Computed values

Within r2SCAN, Lu₂SiGeO₇ (No. 8) is found to have a compression modulus of 149 GPa.

Within PET-OMat-S (machine-learned potential), Zr₃Rh₂NiGa₃ intermetallic (No. 189) is found to have a compression modulus of 140 GPa.